Calculated properties

[r2SCAN] Ni4CuAl (space group P-1): absolute value of the nuclear quadrupole coupling constant of aluminum = 2.71 MHz, highest ν_NQR(Al) = 0.795 MHz
[r2SCAN+rVV10] EuCl3 (space group P21/m): formation energy = -2.37 eV per atom [measured: EuCl3 (hexagonal, P63/m): formation enthalpy = -939.3 kJ/mol (298 K)]
[r2SCAN] Zr6FeZn2 (space group P-62m): formation energy = -0.12 eV per atom
[r2SCAN+rVV10] C10H8BrNO3 (space group P21): formation energy = -0.13 eV per atom
[HSE06] RbNpS3 (space group Pm-3m): computed electronic band gap = 0.00 eV
[r2SCAN+rVV10] Pd3IrSe8 (space group R-3m): optical reflectivity R at 450 nm = 43 %, optical reflectivity R at 550 nm = 48 %, optical reflectivity R at 633 nm = 50 %, optical reflectivity R at 650 nm = 50 %
[r2SCAN + spin-orbit coupling] Ca5Ti2N6 (space group C2/c): spin splitting of the valence band = 0.00 meV, valence-band linear Rashba/Dresselhaus spin-splitting coefficient = 0.00 eV Å, conduction-electron spin splitting = 0.00 meV, spin-splitting coefficient α for conduction electrons = 0.00 eV Å
[r2SCAN] Rb3Zn2PdF9 (space group P-3m1): largest on-site spin moment (sphere-integrated) = 1.40 Bohr magnetons
[r2SCAN+U] Ba6UO8 (space group Fm-3m): lightness (L*) = 33, a* (CIELAB colour) = -9, colour coordinate b* = -3, chroma in the CIE L*a*b* colour space = 10
[r2SCAN] AgPt2F11 (space group I4/mcm): ρ = 5.76 g/cm³
[r2SCAN] Ag3Sn (space group Fm-3m): lightness (L*) = 84, a* (CIELAB colour) = 0.00, colour coordinate b* = -1, chroma in the CIE L*a*b* colour space = 1
[r2SCAN] Mg4AgAu2 (space group R-3m): imaginary dielectric function ε2 (interband only) at 0.5 eV = 52, imaginary dielectric function ε2 (interband only) at 0.75 eV = 62, imaginary dielectric function ε2 (interband only) at 1 eV = 62, imaginary dielectric function ε2 (interband only) at 1.25 eV = 36, imaginary dielectric function ε2 (interband only) at 1.5 eV = 20, imaginary dielectric function ε2 (interband only) at 2 eV = 9.6